First-principles data

Crystal	Space group	Theory	Remark	Result
V4Rh5	I4/mmm	PET-OMat-S (machine-learned potential)	doubtful: the cell is unstable against strain in DFT	elastic constant C44 138.4 GPa; Poisson's ratio (Hill average) 0.347
nickel antimonide (Ni8Sb)	I4/mmm, No. 139	PET-OMat-S (machine-learned potential)	-	elastic constant C44 85.62 GPa; Poisson's ratio (Hill average) 0.347; longitudinal speed of sound in a polycrystal 5.370 km/s; transverse speed of sound in a polycrystal 2.597 km/s; elastic Debye temperature 383.1 K
potassium lithium antimonide (K5LiSb2)	R-3m, No. 166	PET-OMAD-S+D3(BJ) (machine-learned potential)	-	elastic constant C44 3.12 GPa; Poisson's ratio (Hill average) 0.302
platinum nickel silicide (PtNiSi)	P4/nmm, No. 129	MACE-MPA-0 (machine-learned potential)	-	elastic constant C44 28.98 GPa; Poisson's ratio (Hill average) 0.402; longitudinal speed of sound in a polycrystal 4.606 km/s; transverse speed of sound in a polycrystal 1.867 km/s; elastic Debye temperature 268.6 K
intermetallic CoPtCu2	I4/mmm, No. 139	PET-OMat-S (machine-learned potential)	-	elastic constant C44 88.95 GPa; Poisson's ratio (Hill average) 0.352; longitudinal speed of sound in a polycrystal 4.406 km/s; transverse speed of sound in a polycrystal 2.107 km/s; elastic Debye temperature 302.1 K
intermetallic MnCoAl	P4/nmm, No. 129	MACE-MPA-0 (machine-learned potential)	-	elastic constant C44 144.6 GPa; Poisson's ratio (Hill average) 0.255; longitudinal speed of sound in a polycrystal 6.610 km/s; transverse speed of sound in a polycrystal 3.790 km/s; elastic Debye temperature 555.4 K
Mg2YAg	F-43m	PBEsol	-	elastic constant C44 39.42 GPa; Poisson's ratio (Hill average) 0.303; longitudinal speed of sound in a polycrystal 4.377 km/s; transverse speed of sound in a polycrystal 2.325 km/s; elastic Debye temperature 277.7 K
tantalum titanium vanadium carbide (Ta3Ti2V2C7)	R-3m, No. 166	PET-OMAD-S (machine-learned potential)	-	elastic constant C44 201.0 GPa; Poisson's ratio (Hill average) 0.246